First-principles data

Crystal; Symmetry; Case; Method; Result
Cu2InAlSe4; I-4; -; HSE06; calculated E_g^dir 1.50 eV
Sr2Rh12Sn7; P-6; wavelength: 633, thickness: 10; PBEsol, from the optical spectrum; Drude plasma frequency 1.81 eV